gas-phase protolysis MnCp2 + HCOOH → Mn(HCOO)Cp + CpH
functional: ωB97X-D3(BJ)
remark: a ground state's spin is unsure
S(products) − S(reactants) at 298 K and 1 bar: 20.3 J/(mol K)
vibrational zero-point term in ΔrH: -0.8 kJ mol⁻¹

the gas-phase abstraction Ru(C2H5)Cp(CO)2 + Cl → Ru(CH3CH)Cp(CO)2 + HCl
functional: ωB97X-D3(BJ)
S(products) − S(reactants) at 298 K and 1 bar: 35.6 J/(mol K)
vibrational zero-point term in ΔrH: -20.0 kJ mol⁻¹

reaction AlF₃(g) + Si₂Cl₆(g) → Al(SiCl₃)F₂(g) + SiCl₃F(g)
functional: ωB97X-D3(BJ)
S(products) − S(reactants) at 298 K and 1 bar: 24.1 J/(mol K)
vibrational zero-point term in ΔrH: 0.6 kJ mol⁻¹

the gas-phase ligand exchange Ru(C2H5)Cp(CO)2 + SiH(CH3)3 → RuHCp(CO)2 + Si(CH2CH3)(CH3)3
functional: ωB97X-D3(BJ)
S(products) − S(reactants) at 298 K and 1 bar: 12.0 J/(mol K)
vibrational zero-point term in ΔrH: -1.2 kJ mol⁻¹

gas-phase proton-transfer reaction Ti(NH₂)₂Br₂ + NH₃ → Ti(NH₂)₃Br + HBr
functional: ωB97X-D3(BJ)
S(products) − S(reactants) at 298 K and 1 bar: -8.4 J/(mol K)
vibrational zero-point term in ΔrH: -10.3 kJ mol⁻¹

gas-phase protolysis WH2Cp2 + PH3 → WH2(PH2)Cp + CpH
functional: ωB97X-D3(BJ)
S(products) − S(reactants) at 298 K and 1 bar: 49.9 J/(mol K)
vibrational zero-point term in ΔrH: -2.8 kJ mol⁻¹

the gas-phase addition Nb((CH3)3CN)(N(CH3)2)3 + CH3OH → Nb((CH3)3CNH)(N(CH3)2)3(CH3O)
functional: ωB97X-D3(BJ)
S(products) − S(reactants) at 298 K and 1 bar: -163.9 J/(mol K)
vibrational zero-point term in ΔrH: 6.6 kJ mol⁻¹

gas-phase proton-transfer reaction WH₂F₄ + H₂ → WH₃F₃ + HF
functional: ωB97X-D3(BJ)
S(products) − S(reactants) at 298 K and 1 bar: 37.1 J/(mol K)
vibrational zero-point term in ΔrH: 8.7 kJ mol⁻¹

the gas-phase protolysis Mo(OH)2Cl2 + H2O → Mo(OH)3Cl + HCl
functional: ωB97X-D3(BJ)
S(products) − S(reactants) at 298 K and 1 bar: -16.8 J/(mol K)
vibrational zero-point term in ΔrH: -6.2 kJ mol⁻¹

reaction VCl₄(g) + SiH₂Cl₂(g) → V(SiHCl₂)Cl₃(g) + HCl(g)
functional: ωB97X-D3(BJ)
S(products) − S(reactants) at 298 K and 1 bar: -1.3 J/(mol K)
vibrational zero-point term in ΔrH: -6.3 kJ mol⁻¹

gas-phase proton-transfer reaction HfCl₄ + CH₃CH₂OH → Hf(CH₃CH₂O)Cl₃ + HCl
functional: ωB97X-D3(BJ)
S(products) − S(reactants) at 298 K and 1 bar: 0.0 J/(mol K)
vibrational zero-point term in ΔrH: -10.8 kJ mol⁻¹

the gas-phase oxidative addition Rh(C2H4)2(acac) + SiH2Cl2 → Rh(SiH2Cl)(C2H4)2(acac)Cl, acac: acetylacetonate
functional: ωB97X-D3(BJ)
S(products) − S(reactants) at 298 K and 1 bar: -159.6 J/(mol K)
vibrational zero-point term in ΔrH: 3.1 kJ mol⁻¹

gas-phase abstraction Sc(Me-amd)Cp2 + CH3 → Sc(CH3NC(CH2)NCH3)Cp2 + CH4, Me-amd: N,N'-dimethylacetamidinate
functional: ωB97X-D3(BJ)
S(products) − S(reactants) at 298 K and 1 bar: -18.2 J/(mol K)
vibrational zero-point term in ΔrH: 4.3 kJ mol⁻¹

gas-phase insertion SiH(N(CH3)2)3 + SiF2 → CH3N(CH3)Si(N(CH3)2)(SiHF2)N(CH3)CH3
functional: ωB97X-D3(BJ)
S(products) − S(reactants) at 298 K and 1 bar: -160.8 J/(mol K)
vibrational zero-point term in ΔrH: 6.7 kJ mol⁻¹

gas-phase abstraction Ru(cymene)(chd) + CH3 → Ru(cyclo[CH2CHCHCHCHCH])(cymene) + CH4, chd: 1,3-cyclohexadiene, cymene: p-cymene
functional: ωB97X-D3(BJ)
S(products) − S(reactants) at 298 K and 1 bar: 6.9 J/(mol K)
vibrational zero-point term in ΔrH: 3.2 kJ mol⁻¹

gas-phase reaction Rh2Cl2(PF3)4 → 2 RhCl(PF3)2
functional: PBE0-D3(BJ)
remark: not checked against measurements
entropy change on reaction at a temperature of 298 K and a pressure of 1 bar: 215 J/(mol K)

gas-phase proton-transfer reaction NbCl₅ + CH₃SH → Nb(CH₃S)Cl₄ + HCl
functional: ωB97X-D3(BJ)
S(products) − S(reactants) at 298 K and 1 bar: -14.5 J/(mol K)
vibrational zero-point term in ΔrH: -2.8 kJ mol⁻¹

gas-phase reaction Ru(cyclo[CHCHCHCHN])(EtCp) + Si(O)(OSiH3)3 → Ru(cyclo[C(CHCH3)CHCHCHCH])(cyclo[CHCHCHCHN]) + Si(OH)(OSiH3)3, second reactant: a molecular model of a non-bridging oxygen, which is an Si-O radical; surface modeled: silica
functional: ωB97X-D3(BJ)
S(products) − S(reactants) at 298 K and 1 bar: 5.3 J/(mol K)
vibrational zero-point term in ΔrH: -7.1 kJ mol⁻¹

gas-phase proton-transfer reaction Ti(CH₃O)₃Br + CH₃OH → Ti(CH₃O)₄ + HBr
functional: ωB97X-D3(BJ)
S(products) − S(reactants) at 298 K and 1 bar: -10.0 J/(mol K)
vibrational zero-point term in ΔrH: -13.4 kJ mol⁻¹

gas-phase ligand exchange Ni(acac)2 + Al(CH3)3 → Ni(acac)(CH3) + Al(acac)(CH3)2, acac: acetylacetonate
functional: ωB97X-D3(BJ)
remark: a ground state's spin is unsure
S(products) − S(reactants) at 298 K and 1 bar: 1.7 J/(mol K)
vibrational zero-point term in ΔrH: 2.7 kJ mol⁻¹